Calculated properties

| Compound | Space group | Case | Functional | Remark | Result |
|---|---|---|---|---|---|
| hexagonal Sr$_{3}$(BO$_{3}$)As | No. 194 | - | Boltzmann equation in r2SCAN | - | r2SCAN coherence fraction κ$_{C}$/(κ$_{P}$ + κ$_{C}$) at 300 K 5.09 %; r2SCAN Boltzmann-transport lattice thermal conductivity anisotropy (highest/lowest direction) at 300 K 1.16; lowest directional κ$_{L}$ at 300 K (r2SCAN, phonon BTE) 2.56 W m⁻¹ K⁻¹; mean relative phonon linewidth at 300 K (r2SCAN) 2.2 %; isotropic average of the lattice thermal conductivity tensor at 300 K (Boltzmann transport, r2SCAN meta-GGA) 2.83 W m⁻¹ K⁻¹ |
| cubic ordered Mg$_{0.25}$Cd$_{0.75}$Se | No. 215 | (310) surface plane | r2SCAN+rVV10 | perhaps lowered by a distortion | specific surface energy 0.63 J/m² |